Simulation summary

* MoNbTiZn [P4mm]: PET-OMat-S (machine-learned potential) shear modulus (VRH average) 51.21 GPa, Young's modulus E in the Hill approximation 137.2 GPa, elastic stiffness coefficient c$_{11}$ 247.3 GPa, elastic stiffness coefficient c$_{12}$ 109.2 GPa, elastic stiffness coefficient c$_{13}$ 102.8 GPa, elastic stiffness coefficient c$_{33}$ 176.5 GPa
* InMo$_3$ [Pm-3n]: PET-OMAD-S (machine-learned potential) shear modulus (VRH average) 103.3 GPa, Young's modulus E in the Hill approximation 268.8 GPa, elastic stiffness coefficient c$_{11}$ 416.1 GPa, elastic stiffness coefficient c$_{12}$ 129.2 GPa, elastic stiffness coefficient c$_{44}$ 82.75 GPa, ν (Hill average) 0.301
* Cd6Hg2Se5Te3 [P3m1]: r2SCAN0 cell volume per atom 30.8 A^3/atom
* FeCu4In [F-43m]: PBEsol (remark: not the ground state) net spin moment 0.52 μB per atom